Computed values

| formula | symmetry | method | result |
|---|---|---|---|
| Al₂CeGdO₆ | Imm2, No. 44 | r2SCAN+U | distance to the next valence band of its spin 2.55 eV; distance to the valence top of the other spin 2.57 eV |
| Co2Ti3Nb(PO4)6 | R3 | r2SCAN+U | distance to the next valence band of its spin 0.20 eV |
| FMn₂O₃ | Amm2, No. 38 | r2SCAN+U | distance to the next valence band of its spin 0.62 eV |
| Sr4FeOsO8 | Cmmm | r2SCAN+U | distance to the next valence band of its spin 0.14 eV |
| Ba₅Ir₂O₁₀ | C222₁, No. 20 | r2SCAN | distance to the next valence band of its spin 0.00 eV |
| Gd₂Te₃ | Pnma, No. 62 | r2SCAN+rVV10 | distance to the next valence band of its spin 0.20 eV |
| MnO₄W | C2/c, No. 15 | r2SCAN+U | distance to the next valence band of its spin 0.11 eV |
| AgCl₆Na₂Pd | P1, No. 1 | r2SCAN | distance to the next valence band of its spin 0.72 eV |